{"formula": "RhSBr", "sg": "P3m1", "xc": "r2SCAN+rVV10", "volume per atom [Å3/atom]": 20.6}
{"formula": "tetragonal GaCd3In4Zr8", "sg": "I4/mmm", "case": "-1.5% strain along the [001] axis, no transverse cell relaxation", "xc": "r2SCAN", "theoretical VBM–CBM gap [eV]": 0.00}
{"formula": "tetragonal AlIrNbLi", "sg": "P-42m", "case": "-0.8% isotropic strain within the (100) plane", "xc": "r2SCAN", "DOS within ~0.4 eV of E_F [states/eV per atom]": 0.189, "E(ε) − E(0) [meV per atom]": 1.441, "mean biaxial stress (tension positive) [GPa]": -1.978}
{"formula": "monoclinic La4SbP2S", "sg": "P2/m", "xc": "optB88-vdW", "DOS within ~0.2 eV of E_F [states/eV per atom]": 0.327}
{"formula": "rhombohedral Hg2Cd5Te7", "sg": "R3m", "xc": "SevenNet-l3i5 (machine-learned potential)", "formation energy from the elements [eV atom⁻¹]": -0.39}
{"formula": "orthorhombic CrTa11", "sg": "Cmmm", "case": "-0.8% isotropic strain within the (100) plane", "xc": "r2SCAN", "longest Cr bond length in the first coordination shell [Å]": 2.811, "strain along the (100) plane normal [%]": 0.970}
{"formula": "monoclinic Zn3Au8", "sg": "C2/m", "xc": "r2SCAN", "volume per atom [Å3/atom]": 16.6}
{"formula": "orthorhombic AlPtMo", "sg": "Cmmm", "xc": "r2SCAN", "theoretical VBM–CBM gap [eV]": 0.00}
{"formula": "orthorhombic Re3TaTi", "sg": "Fmm2", "case": "-3.6% biaxial strain in (001), no Poisson relaxation", "xc": "r2SCAN", "DOS within ~0.2 eV of E_F [states/eV per atom]": 0.530, "E(ε) − E(0) [meV per atom]": 91.30, "mean biaxial stress (tension positive) [GPa]": -28.54}
{"formula": "triclinic C6H16O4P2", "sg": "P-1", "xc": "optPBE-vdW", "theoretical lowest direct band-gap energy E_dir [eV]": 4.299}
{"formula": "monoclinic ordered HgGeSb1.5P0.5", "sg": "C2", "xc": "PBEsol", "volume per atom [Å3/atom]": 28.5}
{"formula": "orthorhombic Al2AgPd6", "sg": "Fmmm", "xc": "vdW-DF2", "remark": "doubtful: it includes the strain energy of another functional's geometry", "formation energy from the elements [eV atom⁻¹]": -0.35}